Calculated properties

Calculations on the (W_{Hf} + C_{O}) complex in ordered Hf0.5Zr0.5O2 (Pc) (polar orthorhombic phase, Hf and Zr in alternate (001) planes, charge +1, spin 1/2, on the O site with 2 Hf and 1 Zr at a mean 2.11 Å, about C1 symmetry, nucleus: O with 1 Hf at 2.14 Å, 2 Zr at 2.17 to 2.30 Å, 1 W at 2.18 Å and 1 O at 2.44 Å, 2.59 Å from the atom with the most spin) with HSE06 (remark: this charge is never the stable one) yield a net p spin on the atom (in its PAW sphere) of 0.052 electrons. With DD-PBE0 on HSE06 geometries, we obtain for the (Mg_{Zn} + Li_{Zn}) complex in IGZO (InGaZnO4) (P2/m) (Ga and Zn ordered in rows, charge 0, spin 1/2, about C1 symmetry, nucleus: Zn with 4 O at 1.97 to 2.03 Å, 2.03 Å from the atom with the most spin) (remark: the isotropic part lacks core polarization) an isotropic ⁶⁷Zn hyperfine coupling a of -13.7 MHz and an axial ⁶⁷Zn hyperfine coupling b (A∥ = a + 2b) of -0.76 MHz. Calculations on Ti(N(CH3)2)2Cl adsorbed on Al-terminated Al3Ti(110) precovered with 8.6 C per nm² (1.4 nm² cell) with optB88-vdW//rev-vdW-DF2 (remark: the same calculation in rev-vdW-DF2 missed its lab check on clean surfaces; the surface itself rearranges; the layer rearranges into a higher form than its reference, and a lower one may exist; an adsorbed state may be short-lived; the layer has a lower arrangement that the search missed; may include a further rebuilding of the surface) yield a formation energy (against Ti(s), CH4(g), NH3(g), HCl(g) and H2(g)) of -2.38 eV and a change in adsorption energy from the clean surface (positive if weaker) of -1.53 eV. With r2SCAN+rVV10, we obtain for a surface Hf atom (bonded to 6 O, and to N of the adsorbate; 1.3 Å below the adsorbate-free surface's top heavy atom; one of 3 alike) beside the adsorbed product of the step ZrCp(NMe2)3 → Zr(C5H5)(NMe2)2* + NMe2* on clean monoclinic HfO2(-111) surface (coverage 0.76 per nm²) (remark: the product may have lower forms) a shortest bond length Hf-O of 2.09 Å, a longest bond length Hf-O of 2.24 Å and a bond length Hf-N (to the adsorbate) of 2.34 Å. Calculations on CHCHCH adsorbed on Ni-terminated δ-Ni2Si(100) (axes b < a < c) precovered with 19.1 Si per nm² (1.05 nm² cell) with rev-vdW-DF2 (remark: the surface itself rearranges; the layer rearranges into a lower form than its reference; an adsorbed state may be short-lived) yield a shortest bond from adsorbate C to surface Si of 1.86 Å, a C-H bond length within the adsorbate of 1.10 Å and a longest C-C bond length within the adsorbate of 1.49 Å. With rev-vdW-DF2, we obtain for Ru(CH2CHCHCH2)(CO)3* dissociation into Ru(CH2CHCHCH2)(CO)2* and CO* on O-precovered Ru(0001) (10.1 O/nm²) (1.59 nm² cell) (remark: this method missed its lab check on clean surfaces' barriers; the barrier may be too high, as the path starts above the reactants' lowest state; the saddle has no imaginary mode on a rigid slab; it binds differently on the clean surface) an energy of the transition state less that on the clean surface, both relative to the gas of 2.43 eV. Calculations on Sb on N's site in Ti2AlN (P63/mmc) with r2SCAN yield a Bader charge of Sb of -1.15 e, a magnetic moment of Sb of 0 μB, a relaxation volume of 28.8 Å³, a shortest Sb-Ti distance of 2.41 Å and a shortest Sb-N distance of 3.04 Å. With r2SCAN, we obtain for Zn at the coincidence interface of Mo(110) with Ru(0001) (one solute atom per 1.05 nm², matched at 15:16 surface cells, rotated by 24.7°, Ru strained by 3% and 0.9%) (remark: this method missed its lab check; an idealized interface, with no sites tried inside the Ru) a Rice-Wang change in the work of separation per solute atom (negative if embrittling) (solute on the Ru fracture surface) of -0.37 eV and a change in the work of separation per area (solute on the Ru fracture surface) of -0.06 J/m². With transition-state theory on RPBE with r2SCAN+rVV10's prefactor, we obtain for a Cr adatom on Os(0001) (remark: the same calculation in r2SCAN+rVV10 missed its lab check on barriers; functionals disagree on its spin) a rate per path of hopping in the easiest direction (25 °C) of 1.8e+08 s⁻¹, a rate per path of hopping in the easiest direction (100 °C) of 1.3e+09 s⁻¹, a rate per path of hopping in the easiest direction (250 °C) of 1.1e+10 s⁻¹ and a rate per path of hopping in the easiest direction (400 °C) of 3.9e+10 s⁻¹. With PBEsol ΔSCF on r2SCAN+rVV10 geometries, we obtain for an N atom (in H5N2Si; bonded to 2 H and N; accepting an H bond from O, donating an H bond to O) of the adsorbed product of the step O-SiH3* + N2H4 → O-SiH2(NHNH2)* + H2 (earlier: SiH3(NiPr2) binds at O-H and loses NiPr2 as HNiPr2) on (101) surface of α-cristobalite SiO2 with a single-silanol density of 4.9 nm⁻² (coverage 0.61 per nm²) (remark: not checked against measurements; the product may have lower forms) a core-level N 1s binding-energy shift (relative to N bonded to 2 H and N in gaseous N2H4) of 0.29 eV. With TASK, we obtain for a vacant oxygen site near the boundary between (001)-oriented SnO and its amorphous Al2O3 overlayer (6.1 Å into the amorphous Al2O3 from interface 2, at a site bonded to 3 Al) (remark: one site in one model; one charge is only metastable; not converged with the cell's size; the same calculation in HSE06 missed its lab check) a transition level above valence band of SnO (+1/0) of -0.34 eV. With r2SCAN, we obtain for interstitial H in amorphous In2O3 (in cells of 150 atoms) (charge -1, as a hydroxyl whose O is bonded to In at 2.21 Å, In at 2.23 Å, In at 2.41 Å, with the next O 2.24 Å from H) (remark: a learned potential made the glass; this method's wavenumbers just missed their lab check) a harmonic O-H stretch wavenumber of 3621 cm-1, a O-H bond length of 0.973 Å and a Bader charge of H of 0.56 e. Calculations on the (Cd_{Ga} + B_{Ga}) complex in wurtzite gallium(III) nitride (P6_3mc) (charge -1, C1 symmetry, local vibrational mode: the highest of 7, mainly a stretch of N-B) with PBEsol at r2SCAN's lattice yield a harmonic wavenumber of 828 cm-1. With HSE06, we obtain for S on O's site next to S on O's site in wurtzite ZnO (P63mc) (charge +1, spin 1/2, about Cs symmetry, nucleus: Zn with 2 O at 1.89 Å and 2 S at 2.27 Å, 2.27 Å from the atom with the most spin) (remark: this charge is never the stable one; the isotropic part lacks core polarization) an isotropic ⁶⁷Zn hyperfine coupling a of -22.5 MHz and an axial ⁶⁷Zn hyperfine coupling b (A∥ = a + 2b) of 3.58 MHz. With PBEsol ΔSCF on r2SCAN+rVV10 geometries, we obtain for a surface Ti atom (bonded to 3 N, and to 2 F of the adsorbate; 0.9 Å above the adsorbate-free surface's top heavy atom) beside reacted SF6 (split into F4S (with no bond to the surface) and 2 × F (on Ti)) on NH/TiN(111) (1 ML, bulk-continuation N sites) (coverage 1.08 per nm²) (remark: its lab check passed, but had no case like this; an idealized termination; its calibration, in a metal, may not carry over; other products may be lower) a core-level Ti 2p3/2 binding energy (from the Fermi level, calibrated to one measured line) of 455.98 eV. Calculations on tetragonal P42/nmc Hf0.75Zr0.25O2 with Ti substituting 3.12% of the cations (stress-free, one quasi-random Hf23Zr8TiO64 cell) with r2SCAN (remark: not checked against measurements) yield a theoretical band gap (counting any defect levels) of 3.95 eV.